Task: estimate the B3LYP-D4/C-PCM with 12 explicit outer waters result for [Sr(C₄H₄O₆)(H₂O)₆] dissolved in water (dodecahedral, singlet, ligand bound by 2 carboxyl O, protonated at alcohol O ×2; ligand, in any protonation state: L-tartrate).
Answer: average bond distance between Sr and the carboxyl O of the ligand 2.614 Å, mean Sr–O(H2O) bond length 2.668 Å, number of H-bonds donated to outer-shell waters 9 and number of solute–outer water hydrogen bonds with the solute as acceptor 7